[r2SCAN] interfacial B in the Ru(0001)/Ti(0001) coincidence cell, one solute atom per 1.01 nm², matched at 16:13 surface cells, rotated by 13.9°, Ti strained by 2.2% and 2.2% (remark: not checked against measurements; an idealized interface, with no sites tried inside the Ti; the conductor would break within itself first): free-surface segregation energy from an interstitial site in bulk Ru (negative if bound) (solute on the Ti fracture surface) = -1.41 eV